Calculated properties

Calculations on the reaction O-H* + Ru(EtCp)2 → O-Ru(EtCp)* + EtCpH (Ru(EtCp)2 = bis(ethylcyclopentadienyl)ruthenium) at a full inhibitor layer of 1,3-diisopropylimidazol-2-ylidene (bound by IiPr + H* → C9H17N2*; 0.7 per nm²) on methylated amorphous SiO2 (a model of SiOCH), with 2.8 Si-CH3 and 1.4 OH per nm² (1.45 nm² cell) with ωB97M-V//r²SCAN+rVV10 (remark: not checked against measurements; one patch of a glass that a learned potential made; the slab may have a lower form) yield a ΔE‡ relative to the separated reactants of 2.27 eV, an activation barrier from the adsorbed state of 3.23 eV, a transition-state energy difference between the inhibited and uninhibited surfaces (inhibited − uninhibited, each at its best site) of 0.83 eV, an energy of the adsorbed products relative to the separated reactants of 1.49 eV and a reaction energy from the separated reactants to the separated products of 2.73 eV.